DFT results

PBEsol, with HSE06's band energies gives beta-BeO a product of the hole mobility and the 3/2 power of the relative DOS effective mass of 540 cm²/(V s) and a μ_h ⊥ c (tetragonal, trigonal or hexagonal) of 100 cm²/(V s).

r2SCAN+rVV10 gives the (201) surface of Sc2AlSi2 (P4/mbm) a work function Φ of 4.10 eV.

ensemble Monte Carlo (on r2SCAN's valleys corrected by HSE06) predicts that ordered Mg0.5Cd0.5Se (Pmn21, No. 31) has a transient electron drift velocity averaged over the initial 50 nm at 100 kV/cm of 2.43 10⁷ cm/s and an electron v_d (100 kV/cm) of 1.24 10⁷ cm/s.

isotropic Eliashberg theory in r2SCAN predicts that La2Ga2Se (R-3m) has a superconducting critical temperature T_c (isotropic Migdal–Eliashberg, r2SCAN, with any spin–orbit coupling correction) of 0.0 K.

Boltzmann equation in r2SCAN+U predicts that ZnTiV(PO4)3 (R3c) has a κ_C/(κ_P + κ_C) at T = 300 K (r2SCAN+U phonon BTE) of 44.97 % and a mean fractional phonon linewidth ⟨Γ/ω⟩ at T = 300 K from r²SCAN+U of 4.0 %.

r²SCAN gives Ni5GeAs (P4/mmm) a theoretical density of 8.78 g/cc, an E_hull (compound itself excluded from the hull) of 11 meV/atom, an E_coh of 4.52 eV/atom and a DOS at E_F of 0.60 per eV per atom.

r2SCAN+U gives NiGeTeO6 (P42nm) an atomic volume of 10.3 Å3/atom.

the Bethe-Salpeter equation for an X-ray absorption spectrum (on r2SCAN's bands) predicts that Hf2ZrN4 (Pnma, No. 62) (remark: at one of N's 4 sites) has a BSE-calculated cross-section σ at the first peak of the nitrogen K-edge NEXAFS spectrum of 0.99 Mb.

r2SCAN+rVV10 predicts that RbYTe2 (P63/mmc) has an atomic volume of 36.8 Å3/atom.

Boltzmann equation in r2SCAN, with Lu's mass set to 65.4 predicts that LuZnAsO (P4/nmm, No. 129) (temperature: 300, mass of: Lu, mass: 65.4) has a relative coherence contribution to the lattice thermal conductivity at 300 K (BTE, r2SCAN, one element's mass changed) of 4.31 %, a r2SCAN BTE 4ph share of heat-carrying phonon scattering at T = 300 K with mass substitution on one element of 10.3 %, a Λ_50 at 300 K (phonon BTE, r2SCAN, mass of one element changed) of 10.5 nm, an a-axis lattice thermal conductivity κ_lat at 300 K with mass substitution on one element (r2SCAN, phonon BTE) of 5.67 W/m-K, a r2SCAN lattice thermal conductivity κ_lat in the b direction at 300 K from the Boltzmann transport equation with one element's mass altered of 5.67 W/m-K and a lattice thermal conductivity along the c axis at 300 K (BTE, r2SCAN, one element's mass modified) of 2.76 W/m-K.

rev-vdW-DF2 predicts that Bi2SbTe3 (P-3m1) has an atomic volume of 34.1 Å3/atom.

phonons alone in PBEsol, at 300 K predicts that Ca3ZnO (I4/mcm) has an electron mean free path at 300 K of 4.2 nm.